monoclinic IrRh4Mg (C2/m) by DFT-r2SCAN -> ε_1 at 633 nm -23, imaginary part of the dielectric constant at a wavelength of 633 nm 28